First-principles data

ωB97M-V/SMD//B3LYP-D4 gives the aqueous cleavage of the Ge-O bond of Ge(GeH3)3-OH (a cluster model of germanium) by acid hydrolysis with H3O⁺ (extra explicit waters: 3, etchant: 1 M, mechanism: associative) (remark: this method missed its lab check; the change with temperature is unreliable; the vibrations don't confirm a saddle) a Gibbs energy barrier at 80 °C (largest rise from the reactants or any minimum reached first) of 42.8 kJ/mol, a log10 of the Eyring rate per bond in s⁻¹ (80 °C, 1 mol/L of etchant) of 6.5, a Gibbs energy barrier at 160 °C (largest rise from the reactants or any minimum reached first) of 58.4 kJ/mol and a log10 of the Eyring rate per bond in s⁻¹ (160 °C, 1 mol/L of etchant) of 5.9. r²SCAN predicts that the C_Si defect near the polar-face SiO₂/4H-SiC interface (4H-SiC(0001̄) C-face/SiO₂, interface no. 2, 6.4 Å on the semiconductor side) (remark: one site in one model; shallow levels aren't counted) has a stable charge across the gap of 4H-SiC of 0.00 e. rev-vdW-DF2 gives adsorbed SiH₃SiH₂ on NiSi(111) (mixed Ni/Si termination, PF₃ precoverage 2.6 nm⁻²) (1.16 nm² surface supercell) a net Bader charge on the adsorbate of 0.10 e, a work function change on adsorption of -0.09 eV and a highest harmonic wavenumber of the adsorbate of 2194 cm-1. PBEsol predicts that the band of the symmetric Ti-Cl stretch of Cl bonded to Ru and Ti (mixed with the Ru-Cl stretch of Cl bonded to Ru and Ti; one mode per cell) at the reacting site before the step TiCl3* → TiCl2* + Cl* (earlier: TiCl4 dissociates at its bond to Cl) on clean (0001) surface of ruthenium (1.0 nm² supercell) (remark: such values missed their lab check in r2SCAN+rVV10) has a harmonic wavenumber of 311 cm-1. RPBE//rev-vdW-DF2 predicts that the reaction Ti(C6H6)2* → Ti(cyclo[CCHCHCHCHCH])(C6H6)* + H* on Si-terminated C54-TiSi2(111) precovered with 7.7 CH3 per nm² (1.82 nm² surface supercell) (remark: the surface itself rearranges; the layer rearranges into a higher form than its reference, and a lower one may exist; the barrier may be too low, as DFT didn't follow the whole path) has an energy of the transition state relative to the gas-phase reactant of 4.68 eV. HSE06 predicts that Sn on Si's site next to interstitial Na in alpha-quartz SiO2 (space group P3221) (charge 0, spin 1/2, about C1 symmetry, nucleus: O with 1 Si at 1.60 Å, 1 Sn at 2.05 Å and 1 Na at 2.42 Å, 2.05 Å from the atom with the most spin) has a principal ¹⁷O hyperfine value (smallest in size) of -69.0 MHz, a principal ¹⁷O hyperfine value (middle in size) of -69.3 MHz, a principal ¹⁷O hyperfine value (largest in size) of -152 MHz and a core-polarization part of the isotropic ¹⁷O hyperfine coupling of 22.0 MHz. rev-vdW-DF2 predicts that the band of the Hf-Cl stretch of Cl bonded to Hf (mixed with the Hf-N stretch of NH2 bonded to Hf and Si; one mode per cell) at the reacting site after the step N-H* + HfCl4 → N-HfCl3* + HCl on amorphous Si₃N₄ with 4.3 NH₂/nm² and 4.3 NH/nm² (1.2 nm² supercell) (remark: not checked against measurements; one small patch, and a learned potential made the glass; the product may have lower forms; less sure, as it couples to atoms that were held) has an infrared intensity (per cell, field normal to the surface) of 25 km/mol. r2SCAN+rVV10 gives an isolated slab of 6 cation layers cleaved from bulk rutile TiO₂ (P42/mnm) along the (110) plane (bare 2×1 supercell of 38 Å² with 1 Hf substituting for Ti, dopants in the surface cation layer) (remark: not checked against measurements; the k-mesh can miss a band edge) an ionisation energy (face near the dopants) of 7.85 eV, an ionisation energy (far face) of 7.64 eV, an electron affinity (face near the dopants) of 5.49 eV, an electron affinity (far face) of 5.27 eV and a calculated band gap (counting any surface states) of 2.36 eV. r2SCAN with half a core hole gives an O atom (neighbours In at 2.14 Å (which has 6 O), In at 2.14 Å (6 O), In at 2.16 Å (6 O), In at 2.26 Å (6 O)) in amorphous In-Zn oxide (In:Zn = 2:1) (defect-free, quenched sample 8, 1 eV broadening, energy scale calibrated to ZnO's measured peak) (remark: such values missed their lab check; a learned potential made the glass) an onset of the O K-edge absorption (where the cross-section reaches 0.25 Mb) of 531.44 eV, a centroid of the O K-edge absorption (over 528 to 548 eV) of 538.43 eV, a peak energy of the O K-edge absorption (1st of 2 peaks) of 533.5 eV and a peak energy of the O K-edge absorption (2nd of 2 peaks) of 539.6 eV. r2SCAN+rVV10 predicts that a bilayer of GaSe-type GaInS2 (S-Ga-In-S from the bottom) on SnSe2 sliding from AbC AbbA to AbC BccB stacking (sites lettered from the bottom, anions in capitals, strained to a common lattice) (remark: not checked against measurements; the shear stress is rough) has a peak interlayer shear stress (out of AbC AbbA stacking) of 305 MPa. PBEsol on HSE06 geometries predicts that Be on Si's site next to P on C's site in 4H-SiC (space group P63mc) (4H polytype, charge 0, spin 1/2, on the hexagonal site of Si and the quasi-cubic site of C, about C1 symmetry, nucleus: C with 1 Be at 1.81 Å and 3 Si at 1.85 to 1.86 Å, 2.95 Å from the atom with the most spin) has an isotropic ¹³C hyperfine coupling a of 8.54 MHz, an axial ¹³C hyperfine coupling b (A∥ = a + 2b) of 6.63 MHz and a net spin on the atom (in its Voronoi cell) of 0.065 electrons. PBE0-D3(BJ) on r2SCAN+rVV10 geometries gives the reaction Si-N + CH3OH → Si-OCH3 + H-N of one molecule with one Si-N bond in amorphous SiOCN with 11% H (modelled as Si40O40N18C10H14) (at one 1.74 Å bond picked for a low transition state, with the attacked Si bonded to 1 O and 3 N, and the leaving N to 3 Si at angles of 110° and 115° to the bond) (remark: not checked against measurements; the glass is a bond-switching model) an energy of the molecule beside the bond before it reacts (relative to the free gas and the empty glass) of -0.78 eV.